Simulation summary

Task: estimate the r2SCAN+rVV10 result for Tl2Cu2ZrTe4 in C2/m.
Answer: density 7.67 g/cc, energy relative to competing phases 13 meV per atom and cohesive energy Ec 3.73 eV atom⁻¹

Q: What does DFT-r2SCAN give for LaNi3Ge2 in Imma?
A: The density is 8.11 g/cc, the energy relative to competing phases is 121 meV per atom, the cohesive energy Ec is 4.74 eV atom⁻¹ and the D(EF) is 0.59 per eV per atom.

Task: estimate the DFT-r2SCAN result for Ho8NiCu8Pb7 in Fmm2.
Answer: density 10.75 g/cc, energy relative to competing phases 101 meV per atom and D(EF) 0.33 per eV per atom

Q: What does DFT-PBEsol give for Sc31PdAg32 in Im-3m?
A: The density is 6.69 g/cc, the energy relative to competing phases is 21 meV per atom and the D(EF) is 0.80 per eV per atom.